With r2SCAN, we obtain for Fe₄PdPt₅ (space group #123) a plasma frequency of 5.61 eV, a rms Fermi velocity of 5.19 ×10⁵ m/s, a resistivity times mean free path of 8.86 ×10⁻¹⁶ Ω m², a lowest plasma frequency of 2.36 eV, a highest plasma frequency of 6.66 eV and a resistivity times mean free path along best axis of 6.27 ×10⁻¹⁶ Ω m².
Calculations on UTcS₃ (space group #62) with r2SCAN yield a sizes of spin moments (with spin-orbit coupling, U) of 1.77 μB, a sizes of spin moments (with spin-orbit coupling, Tc) of 0.71 μB and a net spin moment (with spin-orbit coupling) of 0.90 μB per formula unit.
With r2SCAN+U+rVV10 shifted to the HSE06 gap, we obtain for MnGa₂Br₄Cl₄ (space group #12) a refractive index at long wavelengths of 1.82, an electronic permittivity of 3.33, a refractive index at 589 nm of 1.86, a birefringence at long wavelengths of 0.061, a birefringence at 589 nm of 0.066 and a Abbe number of 33.
Calculations on MoSCl (space group #216) with r2SCAN yield an electron density of states mass of 1.8 m_e, an effective density of conduction states at 300 K of 6.2e+19 per cm³, a distance to the next conduction band of 0.76 eV, a hole mass of 9.9 m_e, a hole density of states mass of 27 m_e and an effective density of valence states at 300 K of 3.6e+21 per cm³.
With r2SCAN, we obtain for PdPt6Sb (space group P4/mmm) a volume of 15.8 Å³/atom.
Calculations on CaNi₃As₂ (space group #12) with r2SCAN yield a states at the Fermi level per eV per atom of its element (Ca 3d) of 0.29, a states at the Fermi level per eV per atom of its element (Ni 3d) of 0.81, a states at the Fermi level per eV per atom of its element (As 4s) of 0.029 and a states at the Fermi level per eV per atom of its element (As 4p) of 0.41.
With r2SCAN, we obtain for Rh₆In₂C (space group #225) an elastic constant (C11) of 300 GPa, an elastic constant (C12) of 185 GPa and an elastic constant (C44) of 115 GPa.
With r2SCAN+rVV10, we obtain for Cs₂GeOSeS (space group #12) a hole mass (along b) of 0.68 m_e, a hole mass (at 13° from c) of 3.5 m_e and a hole mass (at 13° from the normal to the bc plane) of 9.0 m_e.
Calculations on SrMn(PO₄)₂ (space group #147) with r2SCAN+U yield a bulk modulus of 65 GPa.
Calculations on YbCuSi (space group #194) with r2SCAN yield a mean Bader charge (Yb) of 1.52 e, a mean Bader charge (Cu) of -0.62 e and a mean Bader charge (Si) of -0.90 e.
Calculations on Hf₃CuAu₂Zn₃ (space group #189) with r2SCAN yield a plasma frequency of 3.03 eV, a rms Fermi velocity of 5.05 ×10⁵ m/s, a resistivity times mean free path of 27.6 ×10⁻¹⁶ Ω m², a lowest plasma frequency of 0.86 eV, a highest plasma frequency of 5.10 eV and a resistivity times mean free path along best axis of 9.79 ×10⁻¹⁶ Ω m².
With r2SCAN+rVV10, we obtain for Rb2LiVSe4 (space group Fddd) a field gradient Vzz (Rb) of 1.69 ×10²¹ V/m², a field gradient's asymmetry (Rb) of 0.06, a quadrupole coupling size (Rb) of 5.44 MHz, a highest NQR line (Rb) of 2.72 MHz, a field gradient Vzz (Li) of -0.051 ×10²¹ V/m² and a field gradient's asymmetry (Li) of 0.41.